Computed values

At the PBE level, Pd₉In [#65] shows a density of 11.31 g/cm^3, an energy above the convex hull of competing phases of 9 meV atom⁻¹, a cohesive energy of 3.75 eV atom⁻¹ and an electronic density of states at the Fermi level N(EF) of 1.61 per eV per atom.
According to r²SCAN+D4, SbSeBr [#62] has a density of 5.29 g/cm^3 and an energy above the convex hull of competing phases of -34 meV atom⁻¹. In experiments on it, the density is 5.57 g/cm³ (298 K, X-ray).
According to r²SCAN+U, Ba₂CrOsO₆ [#164] has a density of 7.71 g/cm^3 and an energy above the convex hull of competing phases of -42 meV atom⁻¹.
According to r2SCAN, MgNi₃Be₂ [#191] has a density of 5.38 g/cm^3, a cohesive energy of 4.08 eV atom⁻¹ and an electronic density of states at the Fermi level N(EF) of 0.39 per eV per atom.
According to r²SCAN+rVV10, CrI2 [Pbcn] has a density of 5.43 g/cm^3, an energy above the convex hull of competing phases of 55 meV atom⁻¹, a cohesive energy of 2.76 eV atom⁻¹ and an electronic density of states at the Fermi level N(EF) of 0.29 per eV per atom. In experiments on CrI2 (phase not stated), the density is 5.196 g/cm³ and the cohesive energy is 2.65 eV per atom (heats of formation).
According to r²SCAN+U, Li₃Ni₂F₁₀ [#3] has a density of 3.36 g/cm^3 and an electronic density of states at the Fermi level N(EF) of 0.037 per eV per atom.
At the r2SCAN level, MnAs₂ [#140] shows a density of 7.26 g/cm^3 and a cohesive energy of 2.96 eV atom⁻¹.
According to PBE, Y₂Rh₂In [#127] has a density of 7.71 g/cm^3, an energy above the convex hull of competing phases of 33 meV atom⁻¹, a cohesive energy of 5.17 eV atom⁻¹ and an electronic density of states at the Fermi level N(EF) of 0.59 per eV per atom.